La-doped polar orthorhombic Hf₀.₅Zr₀.₅O₂ (Pca2₁) with La on 6.25% of cation sites and charge-compensating vacancies on 1.56% of O sites, (001) film at +1% biaxial strain, one quasi-random Hf15Zr15La2O63 cell, uniform polarization reversal through the tetragonal structure
functional: GGA-PBEsol
remark: not checked against measurements; the tetragonal structure is no minimum here, so the path may pass by others
switching barrier: 57.5 meV per formula unit
energy of the reversed state relative to the start, with the dopants left in place: 35.5 meV per formula unit
spontaneous polarization (half the charge switched along c): 44.2 μC/cm²

polar o-phase (Pca21) ZrO₂ containing uncompensated O vacancies at a site concentration of 6.25%, stress-free, Zr32O60 cell, uniform polarization reversal through the tetragonal structure
functional: r2SCAN+rVV10
remark: not checked against measurements; probably an upper bound
switching barrier: 43.0 meV per formula unit

Ca-doped polar orthorhombic HfO₂ (Pca2₁) with Ca on 3.12% of cation sites and charge-compensating vacancies on 1.56% of O sites, (001) film at +1% biaxial strain, one quasi-random Hf31CaO63 cell, uniform polarization reversal with oxygen crossing the cation planes, through Pbcm
functional: HSE06 on r2SCAN+rVV10 geometries
remark: not checked against measurements
switching barrier: 199.4 meV per formula unit

wurtzite AlN with Nd on 25% of the cation sites, stress-free, one quasi-random Al36Nd12N48 cell, lowest unconstrained path found for polarization reversal in 48 formula units
functional: GGA-PBEsol
remark: not checked against measurements
switching barrier: 55.0 meV per formula unit

wurtzite Al₀.₆₇Sc₀.₃₃N doped with 16.7% B on the cation sites, (0001) film at -3% biaxial strain, one quasi-random Al24Sc16B8N48 cell, lowest unconstrained path found for polarization reversal in 48 formula units
functional: LDA
remark: not checked against measurements; the path passes a structure below both polar states
switching barrier: 26.7 meV per formula unit

orthorhombic Pca2_1 Hf₀.₅Zr₀.₅O₂ with Gd and Ga on 6.25% and 6.25% of the cation sites and compensating V_O on 3.12% of the O sites, stress-free, one quasi-random Hf14Zr14Gd2Ga2O62 cell, lowest unconstrained path found for polarization reversal in 32 formula units
functional: HSE06 on r2SCAN+rVV10 geometries
remark: not checked against measurements; may be too low
switching barrier: 67.8 meV per formula unit

Y-doped polar orthorhombic Hf₀.₅Zr₀.₅O₂ (Pca2₁) with Y on 6.25% of cation sites and charge-compensating vacancies on 1.56% of O sites, stress-free, one quasi-random Hf15Zr15Y2O63 cell, uniform polarization reversal with oxygen crossing the cation planes, through Pbcm
functional: GGA-PBEsol
remark: not checked against measurements
switching barrier: 148.8 meV per formula unit
energy of the reversed state relative to the start, with the dopants left in place: 3.3 meV per formula unit
spontaneous polarization (half the charge switched along c): 66.4 μC/cm²

Mn-doped polar orthorhombic ZrO₂ (Pca2₁) with Mn on 3.12% of cation sites and charge-compensating vacancies on 1.56% of O sites, stress-free, one quasi-random Zr31MnO63 cell, lowest unconstrained path found for polarization reversal in 32 formula units
functional: GGA-PBEsol
remark: not checked against measurements
switching barrier: 29.8 meV per formula unit

wurtzite AlN doped with 16.7% Y on the cation sites, (0001) film at 0% biaxial strain, one quasi-random Al40Y8N48 cell, lowest unconstrained path found for polarization reversal in 48 formula units
functional: r²SCAN
remark: not checked against measurements
switching barrier: 56.4 meV per formula unit

Gd-doped polar orthorhombic ZrO₂ (Pca2₁) with Gd on 6.25% of cation sites and charge-compensating vacancies on 1.56% of O sites, stress-free, one quasi-random Zr30Gd2O63 cell, uniform polarization reversal through the tetragonal structure
functional: HSE06 on r2SCAN+rVV10 geometries
remark: not checked against measurements
switching barrier: 27.4 meV per formula unit

HfO₂:(Gd,F) in the polar Pca2₁ phase, 3.12% cation-site Gd and 1.56% anion-site F, stress-free, one quasi-random Hf31GdO63F cell, lowest unconstrained path found for polarization reversal in 32 formula units
functional: HSE06 on r2SCAN+rVV10 geometries
remark: not checked against measurements
switching barrier: 67.8 meV per formula unit

wurtzite Al₀.₇₅Sc₀.₂₅N doped with 8.33% La on the cation sites, (0001) film at -3% biaxial strain, one quasi-random Al32Sc12La4N48 cell, lowest unconstrained path found for polarization reversal in 48 formula units
functional: LDA
remark: not checked against measurements
switching barrier: 60.2 meV per formula unit

wurtzite Al₀.₆₇Sc₀.₃₃N doped with 50% Ga on the cation sites, stress-free, one quasi-random Ga24Sc16Al8N48 cell, lowest unconstrained path found for polarization reversal in 48 formula units
functional: LDA
remark: not checked against measurements
switching barrier: 78.6 meV per formula unit

wurtzite GaN with B on 16.7% of the cation sites, stress-free, one quasi-random Ga40B8N48 cell, uniform polarization reversal through the layered hexagonal structure
functional: LDA
remark: not checked against measurements
switching barrier: 415.8 meV per formula unit
energy of the reversed state relative to the start, with the dopants left in place: 2.5 meV per formula unit

Ca-doped polar orthorhombic ZrO₂ (Pca2₁) with Ca on 3.12% of cation sites and charge-compensating vacancies on 1.56% of O sites, (111) film at +2% biaxial strain, one quasi-random Zr31CaO63 cell, uniform polarization reversal through the tetragonal structure
functional: r²SCAN
remark: not checked against measurements
switching barrier: 18.5 meV per formula unit
energy of the reversed state relative to the start, with the dopants left in place: 7.0 meV per formula unit
spontaneous polarization (half the charge switched along c): 40.1 μC/cm²

polar orthorhombic (Pca21) Hf0.5Zr0.5O2 with Zn on 6.25% of the cation sites and compensating vacancies on 3.12% of the O sites, stress-free, one quasi-random Hf15Zr15Zn2O62 cell, uniform polarization reversal through the tetragonal structure
functional: r2SCAN+rVV10
remark: not checked against measurements
switching barrier: 36.3 meV per formula unit
energy of the reversed state relative to the start, with the dopants left in place: 6.0 meV per formula unit
spontaneous polarization (half the charge switched along c): 45.5 μC/cm²

polar orthorhombic (Pca21) Hf0.5Zr0.5O2 with W on 6.25% of the cation sites and compensating vacancies on 3.12% of the cation sites, stress-free, one quasi-random Zr15Hf14W2O64 cell, uniform polarization reversal through the tetragonal structure
functional: HSE06 on r2SCAN+rVV10 geometries
remark: not checked against measurements; the tetragonal structure is distorted
switching barrier: 43.2 meV per formula unit

orthorhombic Pca2_1 ZrO₂ with La and Ga on 3.12% and 3.12% of the cation sites and compensating V_O on 1.56% of the O sites, stress-free, one quasi-random Zr30LaGaO63 cell, uniform polarization reversal with the polar and spacer layers swapping roles
functional: r2SCAN+rVV10
remark: not checked against measurements
switching barrier: 33.5 meV per formula unit
energy of the reversed state relative to the start, with the dopants left in place: 18.1 meV per formula unit
spontaneous polarization (half the charge switched along c): 47.5 μC/cm²

Y-doped polar orthorhombic Hf₀.₅Zr₀.₅O₂ (Pca2₁) with Y on 6.25% of cation sites and charge-compensating vacancies on 1.56% of O sites, (001) film at -2% biaxial strain, one quasi-random Hf15Zr15Y2O63 cell, lowest unconstrained path found for polarization reversal in 32 formula units
functional: r2SCAN+rVV10
remark: not checked against measurements; the path passes a structure below both polar states
switching barrier: 29.5 meV per formula unit

polar orthorhombic (Pca21) Hf0.5Zr0.5O2 with Ga on 3.12% of the cation sites and F on 1.56% of the anion sites, stress-free, one quasi-random Zr16Hf15GaO63F cell, uniform polarization reversal through the tetragonal structure
functional: r2SCAN+rVV10
remark: not checked against measurements
switching barrier: 52.2 meV per formula unit
energy of the reversed state relative to the start, with the dopants left in place: 10.9 meV per formula unit
spontaneous polarization (half the charge switched along c): 50.4 μC/cm²

lanthanum-doped wurtzite AlN (16.7% of cation sites) with dopants only in alternate basal planes, stress-free, Al40La8N48 cell, uniform polarization reversal through the layered hexagonal structure
functional: LDA
remark: not checked against measurements
switching barrier: 275.1 meV per formula unit
energy of the reversed state relative to the start, with the dopants left in place: 0.0 meV per formula unit
spontaneous polarization (half the charge switched along c): 122.9 μC/cm²

Mg-doped polar orthorhombic HfO₂ (Pca2₁) with Mg on 6.25% of cation sites and charge-compensating vacancies on 3.12% of O sites, stress-free, one quasi-random Hf30Mg2O62 cell, uniform polarization reversal through the tetragonal structure
functional: HSE06 on r2SCAN+rVV10 geometries
remark: not checked against measurements; the tetragonal structure is distorted
switching barrier: 44.8 meV per formula unit

wurtzite GaN doped with 41.7% Sc on the cation sites, (0001) film at +3% biaxial strain, one quasi-random Ga28Sc20N48 cell, uniform polarization reversal through the layered hexagonal structure
functional: r2SCAN+rVV10
remark: not checked against measurements
switching barrier: 117.1 meV per formula unit
energy of the reversed state relative to the start, with the dopants left in place: -1.3 meV per formula unit

polar orthorhombic (Pca21) ZrO2 with Co on 6.25% of the cation sites and compensating vacancies on 3.12% of the O sites, stress-free, one quasi-random Zr30Co2O62 cell, uniform polarization reversal with oxygen crossing the cation planes, through Pbcm
functional: LDA
remark: not checked against measurements
switching barrier: 114.3 meV per formula unit
energy of the reversed state relative to the start, with the dopants left in place: 0.2 meV per formula unit
spontaneous polarization (half the charge switched along c): 65.3 μC/cm²

vacancy-compensated 12.5 cation% Y-doped ZrO₂ in the polar Pca21 structure (3.12% of O sites vacant, layer-by-layer dopant filling of adjoining cation planes stacked along a), stress-free, Zr28Y4O62 cell, uniform polarization reversal with oxygen crossing the cation planes, through Pbcm
functional: HSE06 on r2SCAN+rVV10 geometries
remark: not checked against measurements; the polar phase is strongly distorted; includes an atom's hop to another site
switching barrier: 171.5 meV per formula unit

Bi-doped polar orthorhombic HfO₂ (Pca2₁) with Bi on 12.5% of cation sites and charge-compensating vacancies on 3.12% of O sites, stress-free, one quasi-random Hf28Bi4O62 cell, uniform polarization reversal with the polar and spacer layers swapping roles
functional: HSE06 on r2SCAN+rVV10 geometries
remark: not checked against measurements
switching barrier: 38.5 meV per formula unit

Lu-doped polar orthorhombic Hf₀.₅Zr₀.₅O₂ (Pca2₁) with Lu on 6.25% of cation sites and charge-compensating vacancies on 1.56% of O sites, stress-free, one quasi-random Hf15Zr15Lu2O63 cell, uniform polarization reversal with the polar and spacer layers swapping roles
functional: GGA-PBEsol
remark: not checked against measurements
switching barrier: 48.2 meV per formula unit
energy of the reversed state relative to the start, with the dopants left in place: 14.7 meV per formula unit
spontaneous polarization (half the charge switched along c): 49.7 μC/cm²

Gd-doped polar orthorhombic ZrO₂ (Pca2₁) with Gd on 6.25% of cation sites and charge-compensating vacancies on 1.56% of O sites, (001) film at 0% biaxial strain, one quasi-random Zr30Gd2O63 cell, lowest unconstrained path found for polarization reversal in 32 formula units
functional: GGA-PBEsol
remark: not checked against measurements
switching barrier: 19.0 meV per formula unit

wurtzite Al₀.₇₅Sc₀.₂₅N doped with 16.7% Y on the cation sites, (0001) film at -2% biaxial strain, one quasi-random Al28Sc12Y8N48 cell, lowest unconstrained path found for polarization reversal in 48 formula units
functional: LDA
remark: not checked against measurements
switching barrier: 49.0 meV per formula unit

orthorhombic Pca2_1 ZrO₂ with La and Ce on 6.25% and 3.12% of the cation sites and compensating V_O on 1.56% of the O sites, stress-free, one quasi-random Zr29La2CeO63 cell, uniform polarization reversal with the polar and spacer layers swapping roles
functional: LDA
remark: not checked against measurements
switching barrier: 27.7 meV per formula unit
energy of the reversed state relative to the start, with the dopants left in place: 19.0 meV per formula unit
spontaneous polarization (half the charge switched along c): 45.5 μC/cm²

polar orthorhombic (Pca21) HfO2 with Gd on 6.25% of the cation sites, Si on 3.12% of the cation sites and compensating vacancies on 1.56% of the O sites, stress-free, one quasi-random Hf29Gd2SiO63 cell, uniform polarization reversal with the polar and spacer layers swapping roles
functional: r2SCAN+rVV10
remark: not checked against measurements; includes an atom's hop to another site; the band's highest image may be no saddle; another path to the same state is lower
switching barrier: 101.5 meV per formula unit

wurtzite Al₀.₇₅Sc₀.₂₅N doped with 16.7% Y on the cation sites, stress-free, one quasi-random Al28Sc12Y8N48 cell, uniform polarization reversal through the layered hexagonal structure
functional: LDA
remark: not checked against measurements
switching barrier: 75.5 meV per formula unit
energy of the reversed state relative to the start, with the dopants left in place: -1.2 meV per formula unit